First-principles data

Task: estimate the r2SCAN-D4//PBE0-D3(BJ) result for the gas-phase reaction SnCl3(NEt2) → SnHCl3 + EtN=CHMe (remark: not checked against measurements).
Answer: reaction enthalpy ΔH_r at T = 298 K 84.7 kJ/mol

Q: What does ωB97M(2)//PBE0-D3(BJ) give for the gas-phase reaction SiF3(NHMe) → SiHF3 + HN=CH2 (remark: not checked against measurements)?
A: The reaction enthalpy ΔH_r at T = 298 K is 181.4 kJ/mol.